HSE06 run on CaAgP (P63/mmc) finished: calculated band gap = 0.83 eV
r2SCAN run on Hf3W3Ge2Si (No. 189) finished: calculated band gap = 0.00 eV